First-principles data

Crystal  Space group  System  Functional  Closest erbium–oxygen distance, charge state +1 [Å]  Displacement of Er from the lattice site in charge state +1 [Å]  Closest erbium–oxygen distance, charge state 0 [Å]  Displacement of Er from the lattice site in charge state 0 [Å]
rhombohedral BaTiO3  R3m  Er on Ba's site  DD-RSH-CAM  2.26  0.51  2.26  0.56